{"compound": "InAs (F-43m) with Pb on 3.12% of the In sites (5.6×10²⁰ cm⁻³)", "system": "periodic array of neutral dopants, at the undoped r2SCAN+rVV10 lattice, no spin-orbit coupling", "method": "LAK on r2SCAN geometries", "remark": "not checked against measurements; a negative gap means that bands overlap; its carriers are neither clearly free nor bound", "energy separation of filled and empty bands in the doped crystal at the calculated k-points [eV]": -0.539}
{"compound": "P-4m2 Si3Ge with 3.8×10²⁰ C atoms/cm³ occupying 1.04% of the Si positions", "system": "ordered alloy, periodic array of neutral dopants, site beside 4 Si, at the undoped r2SCAN lattice, site symmetry -42m, no spin-orbit coupling", "method": "DFT (r2SCAN)", "remark": "not checked against measurements; another form is close in energy, and other methods may prefer it", "energy separation of filled and empty bands in the doped crystal at the calculated k-points [eV]": 0.534}
{"compound": "rutile GeO2 (P42/mnm) with W on 4.17% of the Ge sites (1.5×10²¹ cm⁻³)", "system": "periodic array of neutral dopants, at the undoped r2SCAN lattice, site symmetry mmm, no spin-orbit coupling", "method": "HSE06 on r2SCAN geometries", "remark": "not checked against measurements; another form is close in energy, and other methods may prefer it; other states lie between the host-like edges", "energy separation of filled and empty bands in the doped crystal at the calculated k-points [eV]": 0.846}
{"compound": "Zn2SnO4 (P4122) with a 6.25% Mo fraction on the Sn sublattice (7.7×10²⁰ cm⁻³)", "system": "periodic array of neutral dopants, at the undoped r2SCAN lattice, no spin-orbit coupling", "method": "DFT (r2SCAN)", "remark": "not checked against measurements; other states lie between the host-like edges", "energy separation of filled and empty bands in the doped crystal at the calculated k-points [eV]": 0.223}
{"compound": "hexagonal WS2 (2H, P63/mmc) with 6.25% Te occupancy of the S site (2.3×10²¹ Te atoms/cm³)", "system": "bulk layered crystal, periodic array of neutral dopants, at the undoped r2SCAN+rVV10 lattice, no spin-orbit coupling", "method": "HSE06 on r2SCAN+rVV10 geometries", "remark": "not checked against measurements; other states lie between the host-like edges", "energy separation of filled and empty bands in the doped crystal at the calculated k-points [eV]": 1.378}
{"compound": "monoclinic β polymorph of Ga2O3 (C2/m) with Ga-site Se doping (site fraction 4.17%, dopant density 1.6×10²¹/cm³)", "system": "periodic array of neutral dopants, site beside 4 O, at the undoped r2SCAN lattice, site symmetry m, no spin-orbit coupling", "method": "DFT (r2SCAN)", "remark": "not checked against measurements; another form is close in energy, and other methods may prefer it; other states lie between the host-like edges", "energy separation of filled and empty bands in the doped crystal at the calculated k-points [eV]": 1.251}
{"compound": "monoclinic β polymorph of Ga2O3 (C2/m) with Ga-site Re doping (site fraction 8.33%, dopant density 3.2×10²¹/cm³)", "system": "periodic array of neutral dopants, site beside 6 O, at the undoped r2SCAN lattice, no spin-orbit coupling", "method": "HSE06 on r2SCAN geometries", "remark": "not checked against measurements; other states lie between the host-like edges", "energy separation of filled and empty bands in the doped crystal at the calculated k-points [eV]": 0.274}
{"compound": "MgZnO2:Mo (space group Pmc2₁) with Mo substituting 6.25% of Zn, [Mo_Zn] = 1.3×10²¹ cm⁻³", "system": "ordered alloy, periodic array of neutral dopants, at the undoped r2SCAN lattice, site symmetry 1, no spin-orbit coupling", "method": "HSE06 on r2SCAN geometries", "remark": "not checked against measurements; another form is close in energy, and other methods may prefer it", "energy separation of filled and empty bands in the doped crystal at the calculated k-points [eV]": 0.532}
{"compound": "2H-WSe2 (P63/mmc) with Si on 2.08% of the Se sites (6.7×10²⁰ cm⁻³)", "system": "bulk layered crystal, periodic array of neutral dopants, at the undoped r2SCAN+rVV10 lattice, no spin-orbit coupling", "method": "LAK on r2SCAN+rVV10 geometries", "remark": "not checked against measurements; other states lie between the host-like edges", "energy separation of filled and empty bands in the doped crystal at the calculated k-points [eV]": 0.700}
{"compound": "monoclinic β polymorph of Ga2O3 (C2/m) with Ga-site Mn doping (site fraction 8.33%, dopant density 3.2×10²¹/cm³)", "system": "periodic array of neutral dopants, site beside 6 O, at the undoped r2SCAN lattice, site symmetry m, no spin-orbit coupling", "method": "LAK on r2SCAN geometries", "remark": "not checked against measurements; another form is close in energy, and other methods may prefer it; other states lie between the host-like edges", "energy separation of filled and empty bands in the doped crystal at the calculated k-points [eV]": 0.720}
{"compound": "4H-SiC (P63mc) with Cd on 1.56% of the C sites (7.6×10²⁰ cm⁻³)", "system": "periodic array of neutral dopants, site beside 4 Si (hexagonal), at the undoped r2SCAN lattice, site symmetry 3m, no spin-orbit coupling", "method": "LAK on r2SCAN geometries", "remark": "not checked against measurements; other states lie between the host-like edges", "energy separation of filled and empty bands in the doped crystal at the calculated k-points [eV]": 0.519}
{"compound": "bulk Si (Fd-3m) containing Zn_Si defects at a site fraction of 1.56% (7.7×10²⁰ cm⁻³)", "system": "periodic array of neutral dopants, at the undoped r2SCAN lattice, no spin-orbit coupling", "method": "HSE06 on r2SCAN geometries", "remark": "not checked against measurements; a negative gap means that bands overlap; its carriers are neither clearly free nor bound", "energy separation of filled and empty bands in the doped crystal at the calculated k-points [eV]": -0.453}